DFT results

Formula; Functional; log10 of the solid solubility limit in atoms/cm³; Dopant supersaturation [eV]
beryllium-doped GaP with a dopant concentration of 10^18.8 cm⁻³, grown at 900 °C and anion share 0; HSE (33% exact exchange) defect and phase energies in mass action; 18.53; 0.0789
GaAs, doped with 10^19.6 cm⁻³ Zn, grown at 1000 °C with anion share 0.6; r2SCAN; 20.79; -0.730